Simulation summary

* Ba2Sr3Ga5Sn [P-6m2]: DFT (r2SCAN) reflectance dip wavelength 440 nm, R at the reflectance dip 46 %
* La2Ti3O9 [P2_1]: r2SCAN shifted to the HSE06 gap lowest photon energy with direct absorption coefficient α_dir ≥ 1 μm⁻¹ 4.62 eV, calculated excess of the optical onset over the energy gap 0.22 eV, lowest photon energy with direct absorption coefficient α_dir ≥ 10 μm⁻¹ 5.22 eV, direct absorption coefficient at 589 nm 0.00 per μm, ideal solar cell efficiency for a 0.5 μm thick absorber with direct absorption only 0.0 %
* LaVO4 [I4_1/a]: DFT (r2SCAN) principal component of the electric field gradient at the lanthanum site -8.13 ×10²¹ V/m², ηQ(La) 0.00, modulus of the lanthanum nuclear quadrupole coupling e²Qq/h 40.5 MHz, frequency of the uppermost La NQR line 8.67 MHz, principal component of the electric field gradient at the vanadium site 3.54 ×10²¹ V/m², ηQ(V) 0.00
* Sc(SeO3)(OH) [P-1]: DFT (r2SCAN) electron effective mass at 13° from [110] 2.7 m_e, electron effective mass at 18° from the c axis 3.3 m_e, electron effective mass at 22° from [1−10] 5.2 m_e
* B2 MgAg [Pm-3m]: DFT (r2SCAN) (remark: metallic, and in good metals electrons carry most of the heat) electronic part of the thermal conductivity at 300 K derived from the electrical resistivity via the W–F law 200 W/(m K), B/G 2.21, speed of sound (longitudinal) 4.32 km/s, shear wave velocity 2.29 km/s, average speed of sound 2.56 km/s, Debye characteristic temperature 291 K, lower limit of lattice thermal conductivity 0.72 W/(m K)
* Nb7Zn6 [R-3m]: DFT (r2SCAN) L* 81, a* value 0.00, colour coordinate b* 0.00, CIELAB chroma 0.00
* CaRhP [I41md]: DFT (r2SCAN) shear modulus 39.6 GPa, Young modulus 106 GPa, Poisson's ratio ν 0.34, crystal density 5.06 g/cc, bulk modulus (K) 105 GPa, AU 0.16
* PdPt6In [P4/mmm]: DFT (r2SCAN) L* 86, a* value 0.00, colour coordinate b* 5, CIELAB chroma 5
* TbIrIn [P-62m]: DFT (r2SCAN) In 5p PDOS per atom integrated over occupied states 2.1, normalized first moment of the occupied In 5p projected density of states about EF -2.98 eV
* ZnGaSn2 [R3m]: DFT (r2SCAN) calculated fundamental gap including spin–orbit effects 0.00 eV
* CuPdGaO4 [Imma]: r2SCAN shifted to the HSE06 gap long-wavelength limit of the optical refractive index n∞ 3.55, high-frequency dielectric constant 12.6, real refractive index (589 nm) 3.94, birefringence Δn at long wavelengths 0.702, double refraction for 589 nm light 1.335, lowest photon energy with direct absorption coefficient α_dir ≥ 1 μm⁻¹ 1.15 eV
* Ca2PtP [Amm2]: DFT (r2SCAN) average Bader charge of Ca 1.38 e, average Bader charge of Pt -1.55 e, average Bader charge of P -1.21 e